Calculated properties

The reaction Ru(dmbd)(CO)3 → Ru(dmbd)(CO)2* + CO (Ru(dmbd)(CO)3 = tricarbonyl(2,3-dimethylbutadiene)ruthenium) at a full inhibitor layer of (dimethylamino)trimethylsilane (bound by SiMe3(NMe2) + H* → SiC3H9* + C2H7N; 0.7 per nm²) on methylated amorphous SiO$_{2}$ as a model for SiOCH, with 2.8 Si–CH$_{3}$ nm⁻² and 1.4 OH nm⁻² (1.45 nm² supercell, gas pressure 10 Pa) was studied in transition-state theory on r2SCAN+rVV10 (remark: not checked against measurements; from a constrained structure, not a true saddle; one patch of a glass that a learned potential made; the slab may have a lower form; with estimated vibrations), where its Arrhenius activation energy for reaction from the adsorbed state (250 °C) equals 1.86 eV, its base-10 logarithm of the Arrhenius A factor for reaction from the adsorbed precursor state in s⁻¹ at 250 °C equals 13.0, its lg(k/s⁻¹) for the reaction starting from the adsorbed state, 250 °C equals -4.9 and its log10 γ (γ = reaction probability per collision) at 250 °C equals -18.7.